DFT results

monoclinic Ca2Mn2Si4O11(OH)4·2H2O [C2, #5] by r²SCAN+U -> NV (300 K) 7.4e+19 cm⁻³, ΔE to next VB (same spin) 0.49 eV, splitting between the highest spin-up and highest spin-down valence states 1.42 eV